Compound	Symmetry	Case	Functional	Volume [Å^3/atom]
Co₆TiSiGe₅	P6mm	under uniaxial strain of -0.75% in the [0001] direction	MACE-MPA-0 (machine-learned potential)	12.9
BaSrHf₂O₆	Fm3̄m	-	SevenNet-l3i5 (machine-learned potential)	14.5